DFT results

## Ge(100)(2×1) with two H atoms per dimer (one on each Ge), etch step (*Ge)GeF3 + HF(g) → *GeH + GeF4(g) (HF breaking the last Ge-Ge back bond; once the site has reacted with 2 HF), in-plane cell area of 1.28 nm²
r2SCAN+rVV10 results
remark: may include the relief of strain in an etched pit
length of the new Ge-H bond in the product: 1.54 Å

## Si0.5Ge0.5(100) 2×1 with a single H bonded to each dimer atom, etch step (*Ge)GeF3 + HF(g) → *GeH + GeF4(g) (HF breaking the last Ge-Ge back bond; once the site has reacted with 2 HF), cell area 1.22 nm²
r2SCAN+rVV10 results
remark: one random arrangement of the alloy
length of the new Ge-H bond in the product: 1.53 Å